When Mo(CO)6 adsorbed on a full inhibitor layer of 2,2,6,6-tetramethyl-3,5-heptanedione (enol) (bound by Hthd + OH* → C11H19O2* + H2O; 1.4 per nm²), less one molecule per cell, on amorphous SiO2 surface bearing 4.1 OH groups per nm² (A = 1.45 nm², P = 10 Pa) is calculated with transition-state theory on optB88-vdW//r2SCAN+rVV10 (remark: not checked against measurements; one patch of a glass that a learned potential made; the slab has a lower form; with estimated vibrations), the log10 of the equilibrium fractional coverage by the intact molecule, ignoring reactions (250 °C) is -3.2.